Calculated properties

crystal; case; method; remark; computed mean energy of the second-lowest majority-spin impurity band in the gap (above the valence band edge) [eV]; computed bottom of the second-lowest majority-spin impurity band in the gap (above the valence band edge) [eV]; computed top of the second-lowest majority-spin impurity band in the gap (above the valence band edge) [eV]; filling of the second-lowest majority-spin impurity band in the gap [%]; share on Ta of the second-lowest majority-spin impurity band in the gap [%]; share on Ta's neighbors of the second-lowest majority-spin impurity band in the gap [%]
Zn2SnO4 (P4122) with Ta at 1.5×10²¹ cm⁻³ on 6.25% of Zn sites; ordered neutral dopants, site CN = 6 (O neighbors), undoped-host lattice (r2SCAN), site sym. 1, w/o SOC; HSE06 on r²SCAN geometries; not checked against measurements; 2.35; 2.04; 2.44; 100; 8; 30